- N/Ti-terminated TiN(100) with adsorbed CO: RPBE//rev-vdW-DF2 (remark: the same calculation in rev-vdW-DF2 missed its lab check) adsorption energy (negative values indicate binding) -0.49 eV, formation energy relative to CH<sub>4</sub>(g), H<sub>2</sub>O(g) and H<sub>2</sub>(g) 2.23 eV
- a-In–Ga–Zn–O with cation ratio In:Ga:Zn = 1:3:2, O atom (bonded to 1 In and 3 Ga; 3.33 Å from the defect) at interstitial H (charge -1; as a hydroxyl; nearest metals Zn at 2.4 Å, Zn at 2.5 Å, Ga at 2.5 Å, Zn at 2.8 Å and In at 3.1 Å): DFT-r2SCAN (remark: such values missed their lab check; a learned potential made the glass; metals trap two of the electrons, and in HSE06 such forms are almost never as stable as charge +1; includes a lasting rearrangement of the glass; the sign means little, as η is near 1) ¹⁷O C_Q 2.70 MHz, electric field gradient asymmetry parameter 0.93
- Al(C2H5)2(EtCp) adsorbed on Al/Ni-terminated NiAl(110): rev-vdW-DF2 (remark: this method missed its lab check; a bond is so stretched that an adsorbate may be little more than its pieces; some starts fell apart, so it may be short-lived) adsorption energy (negative values indicate binding) -1.41 eV, formation energy relative to Al(s), CH<sub>4</sub>(g) and H<sub>2</sub>(g) 8.32 eV
- Si2N2O in Cmc21, N on O's site next to interstitial H, charge +1, spin 1/2, about Cs symmetry, nucleus: N with 3 Si at 1.70 to 1.74 Å, 2.74 Å from the atom with the most spin, mean of 2 alike: r2SCAN on HSE06 geometries (remark: in a test radical the isotropic part was over 25% off the all-electron value) isotropic hyperfine parameter A<sub>iso</sub> of ¹⁴N 2.62 MHz, ¹⁴N anisotropic hyperfine constant b (A∥ = a + 2b) 3.18 MHz